DFT results

| Formula | System | Functional | Remark | Bulk-to-segregation-site energy difference for the solute, substitutional in bulk NiSi as reference (negative = exothermic segregation) [eV] |
|---|---|---|---|---|
| Al-for-Ni substitution at the (011) twin interface in MnP-type NiSi | substituting on the most compressed Ni site, one solute atom per 0.66 nm² | r2SCAN meta-GGA | not checked against measurements | -0.02 |